crystal, space group, case, functional, remark, result, experiment
SrZn2In, "F-43m, cubic", -, HSE06, doubtful, average band velocity magnitude at EF 10.20 10⁵ m/s, -
ZrCdIn2, "P4/mmm, tetragonal", -, TM, doubtful, average band velocity magnitude at EF 7.394 10⁵ m/s, -
Zn2PtAg, "P4/mmm, tetragonal", -, HSE06, doubtful, average band velocity magnitude at EF 12.98 10⁵ m/s, -
ZnGe, "Cmc2_1, orthorhombic", -, r²SCAN, -, average band velocity magnitude at EF 8.703 10⁵ m/s; ħω_p (directional average) 6.273 eV; ⟨ρλ⟩ (orientational average) 12.83 10⁻¹⁶ Ω m², -
NiAs-type ScTe, P63/mmc, -, HSE06, doubtful, average band velocity magnitude at EF 4.700 10⁵ m/s, -
Ba2AgCu, P4/mmm, -, rev-vdW-DF2, doubtful, average band velocity magnitude at EF 3.822 10⁵ m/s, -
Hf2ZnN, "R-3m, rhombohedral", "(0001) biaxial strain, ε = -1.2%", GGA-PBEsol, doubtful, average band velocity magnitude at EF 4.262 10⁵ m/s, -
MgLa, "P4/nmm, tetragonal", -, revTPSS, doubtful, average band velocity magnitude at EF 3.709 10⁵ m/s, -
Au2Sn, "I4/mmm, tetragonal", -, HSE06, doubtful, average band velocity magnitude at EF 12.79 10⁵ m/s, -
MgNbPt2, "P4/mmm, tetragonal", -, optB88-vdW, doubtful, average band velocity magnitude at EF 5.406 10⁵ m/s, -
BaSrAu2, P4/mmm, -, HSE12s+SOC, doubtful, average band velocity magnitude at EF 5.512 10⁵ m/s, -
Ca2AuSn, "P4/mmm, tetragonal", -, GGA-PBEsol, doubtful, average band velocity magnitude at EF 6.948 10⁵ m/s, -
ZrIr2Ga, P4/mmm, -, LDA, doubtful, average band velocity magnitude at EF 5.843 10⁵ m/s, -
L12 TiPt3, "Pm-3m, cubic", -, LDA, -, average band velocity magnitude at EF 2.446 10⁵ m/s, -
GeSb, Fm-3m, -, SCAN+rVV10, doubtful, average band velocity magnitude at EF 15.03 10⁵ m/s, -
CaCu2Sn, "R-3m, rhombohedral", at the lattice parameters of CaPd2Sn, LDA, doubtful, average band velocity magnitude at EF 7.781 10⁵ m/s, -
CsCl-type FeSi, -, "(110) biaxial strain, ε = +1%", LDA, doubtful, average band velocity magnitude at EF 1.723 10⁵ m/s, -
CuZn2Si, "Pmm2, orthorhombic", at the lattice parameters of CuZn2Al, r²SCAN, doubtful, average band velocity magnitude at EF 8.713 10⁵ m/s, -
Pd3Zn, "Pmmm, orthorhombic", at the lattice parameters of Rh3Zn, HSE06, -, average band velocity magnitude at EF 6.261 10⁵ m/s, -
Si2GeGa, Cm, -, LAK, doubtful, average band velocity magnitude at EF 8.744 10⁵ m/s, -
L1₂-ordered Pt3Ag, -, -, r²SCAN, -, average band velocity magnitude at EF 4.386 10⁵ m/s, -
Ca2PtIn, P4/mmm, -, GGA-PBEsol, doubtful, average band velocity magnitude at EF 6.313 10⁵ m/s, -
HfZrLiAg, "P4mm, tetragonal", -, r2SCAN+SOC, doubtful, average band velocity magnitude at EF 4.389 10⁵ m/s, -
ScInAuAl, "Pmmm, orthorhombic", at the lattice parameters of ScInGaAl, TM, doubtful, average band velocity magnitude at EF 6.805 10⁵ m/s, -
TiTaWAl, F-43m, -, GGA-PBEsol, -, average band velocity magnitude at EF 1.995 10⁵ m/s; isotropic shear modulus μ (Hill approximation) 61.59 GPa; Young's modulus (Voigt–Reuss–Hill average) 166.9 GPa; C11 234.3 GPa; C12 169.9 GPa; C44 94.95 GPa, -
RuPb, Pm-3m, -, r2SCAN+SOC, -, average band velocity magnitude at EF 5.260 10⁵ m/s, -
hcp Ca, P63/mmc, -, GGA-PBEsol, -, average band velocity magnitude at EF 3.126 10⁵ m/s; isotropic shear modulus μ (Hill approximation) 9.59 GPa; Young's modulus (Voigt–Reuss–Hill average) 24.45 GPa; E − E_fcc -1.48 meV per atom; VRH Poisson's ratio 0.275; polycrystalline longitudinal sound velocity 4.349 km s⁻¹, "Ca (Fm-3m): shear modulus = 8 GPa; Ca (fcc, Fm-3m): Young's modulus = 20 GPa, Poisson's ratio = 0.31 (polycrystal); Ca (α (Cu type, fcc), Fm-3m): longitudinal speed of sound = 4180 m/s"
CaYIr2, P4/mmm, -, r²SCAN, doubtful, average band velocity magnitude at EF 7.044 10⁵ m/s, -
InGaBi2, "Pmm2, orthorhombic", -, GGA-PBEsol, doubtful, average band velocity magnitude at EF 9.302 10⁵ m/s, -
MoAgGa2, P4/mmm, -, r²SCAN, doubtful, average band velocity magnitude at EF 4.312 10⁵ m/s, -
ZrGa2Si, "P4/mmm, tetragonal", at the lattice parameters of ZrGa2Al, HSE06, doubtful, average band velocity magnitude at EF 6.631 10⁵ m/s, -
NiAuBi2, P-3m1, on the lattice of NiAuSn2, HSE06, doubtful, average band velocity magnitude at EF 9.117 10⁵ m/s, -